Computed values

With transition-state theory on ωB97M-V//r2SCAN+rVV10, we obtain for the reaction hexyne → C6H10(CH3)* (in which the surface's Si-C bond parts, with what it took from the surface in brackets; hexyne = 3-hexyne) on methylated a-SiO$_2$ slab modeling SiOCH, bearing 2.8 Si-CH$_3$ groups and 1.4 OH groups per nm² (1.45 nm² supercell, gas pressure 10 Pa) (remark: r2SCAN+rVV10 missed its lab check on sticking probabilities; one patch of a glass that a learned potential made; the slab may have a lower form; with estimated vibrations) a log10(k/s⁻¹) from the adsorbed state at 250 °C of -23.8.
Calculations on the reaction O-H* + Hf(MeCp)2Me(OMe) → O-Hf(MeCp)2Me* + MeOH (Hf(MeCp)2Me(OMe) = methoxo(methyl)bis(methylcyclopentadienyl)hafnium) at a full inhibitor layer of acetylacetone (enol) (bound by Hacac + OH* → C5H7O2* + H2O; 3.3 per nm²), less one molecule per cell, on a-HfO$_2$ with a surface OH coverage of 6.7 per nm² (1.19 nm² supercell, gas pressure 10 Pa) with transition-state theory on optB88-vdW//r2SCAN+rVV10 (remark: not checked against measurements; a spectator ligand has slipped on or left its metal; one patch of a glass that a learned potential made; with estimated vibrations) yield a log10(k/s⁻¹) from the adsorbed state at 250 °C of -10.1.
With transition-state theory on optB88-vdW//r2SCAN+rVV10, we obtain for the reaction Ru(chd)(CO)3 → Ru(chd)(CO)3* (between the inhibitors; Ru(chd)(CO)3 = tricarbonyl(1,3-cyclohexadiene)ruthenium) at a full inhibitor layer of ethanol (bound by EtOH → C2H5O* + ½ H2; 5.7 per nm²), less one molecule per cell, on bare Ru(0001) (1.57 nm² cell, gas at 10 Pa) (remark: not checked against measurements; from a constrained structure, not a true saddle; the top may be a constrained point on the way into the layer; with estimated vibrations) a log10(k/s⁻¹) from the adsorbed state at 250 °C of -0.8.
With transition-state theory on HSE06-D3(BJ)//r2SCAN+rVV10, we obtain for the reaction Mo(CO)6 → MoC6O6(NH2)* (in which the surface's Si-N bond parts, with what it took from the surface in brackets) on amorphous Si3N4 with 4.3 NH2 and 4.3 NH per nm² (1.16 nm² cell, gas at 10 Pa) (remark: r2SCAN+rVV10 missed its lab check on sticking probabilities; its edge-sharing tetrahedra may be unusually reactive; one patch of a glass that a learned potential made; the slab has a lower form; with estimated vibrations) a log10(k/s⁻¹) from the adsorbed state at 250 °C of -2.2.
Calculations on the reaction Ru(C6H6)(chd) → Ru(chd)* + C6H6* (Ru(C6H6)(chd) = (benzene)(1,3-cyclohexadiene)ruthenium) at a full inhibitor layer of aniline (bound by aniline → C6H6N* + ½ H2; 4.5 per nm²), less one molecule per cell, on pristine TiN(100) (1.78 nm² supercell, gas pressure 10 Pa) with transition-state theory on optB88-vdW//r2SCAN+rVV10 (remark: not checked against measurements; from a constrained structure, not a true saddle; its electronic state is in doubt; with estimated vibrations) yield a log10(k/s⁻¹) from the adsorbed state at 250 °C of -16.4.
With transition-state theory on optB88-vdW//r2SCAN+rVV10, we obtain for the reaction O-H* + MoCl5 → O-MoCl4* + HCl at a full inhibitor layer of hexanethiol (bound by HexSH + OH* → C6H13S* + H2O; 4.5 per nm²), less one molecule per cell, on a-Al$_2$O$_3$ with a surface OH coverage of 7.2 per nm² (1.11 nm² supercell, gas pressure 10 Pa) (remark: not checked against measurements; one patch of a glass that a learned potential made; the slab has a lower form; with estimated vibrations) a log10(k/s⁻¹) from the adsorbed state at 400 °C of -1.1.
With transition-state theory on rev-vdW-DF2//r2SCAN+rVV10, we obtain for the reaction Mo(NtBu)2(NMe2)2 → Mo(NtBu)(NMe2)2* + NtBu* (Mo(NtBu)2(NMe2)2 = bis(tert-butylimido)bis(dimethylamido)molybdenum) at a full inhibitor layer of pyridine (bound by pyridine → C5H4N* + ½ H2; 4.7 per nm²) on bare W(110) (1.48 nm² cell, gas at 10 Pa) (remark: not checked against measurements; a surface atom is drawn up, over an unknown barrier; from a constrained structure, not a true saddle; with estimated vibrations) a log10(k/s⁻¹) from the adsorbed state at 250 °C of -49.3.
Calculations on the reaction Ru(EtCp)(NC4H4) → Ru(EtCp)* + NC4H4* (Ru(EtCp)(NC4H4) = (ethylcyclopentadienyl)(pyrrolyl)ruthenium) on bare C54-TiSi2(001) (1.57 nm² cell, gas at 10 Pa) with transition-state theory on rev-vdW-DF2//r2SCAN+rVV10 (remark: this method missed its lab check on sticking probabilities; a higher saddle may lie on the way; the adsorbed molecule has a nearly broken bond; the slab has a lower form) yield a log10(k/s⁻¹) from the adsorbed state at 250 °C of 8.3.
Calculations on the reaction [C6H13S]* + Hf(NMe2)4 → NMe2* + [C6H13S]Hf(NMe2)3 (Hf(NMe2)4 = tetrakis(dimethylamido)hafnium) at a full inhibitor layer of hexanethiol (bound by HexSH → C6H13S* + ½ H2; 6.1 per nm²), less one molecule per cell, on bare copper(111) (1.48 nm² supercell, gas pressure 10 Pa) with transition-state theory on rev-vdW-DF2//r2SCAN+rVV10 (remark: not checked against measurements; from a constrained structure, not a true saddle; with estimated vibrations) yield a log10(k/s⁻¹) from the adsorbed state at 250 °C of -48.2.